Calculated properties

Compound	Symmetry	Functional	Formation energy from the elements [eV/atom]
TiIr	Amm2	r2SCAN meta-GGA	-0.92
Co<sub>5</sub>Ga<sub>4</sub>Al	P4/mmm	r2SCAN meta-GGA	-0.26
distrontium ruthenate	I4<sub>1</sub>/acd	r2SCAN meta-GGA	-2.36
K<sub>5</sub>BiO<sub>5</sub>	C2/c	r2SCAN meta-GGA	-1.42
Ca3Y	R-3m	r2SCAN meta-GGA	0.07
TmTaO4	P2/c	r2SCAN meta-GGA	-3.61
Ba2YPd3Sb4	P-4m2	r²SCAN+rVV10	-0.98
RbBeH3	P21/c	r2SCAN meta-GGA	-0.32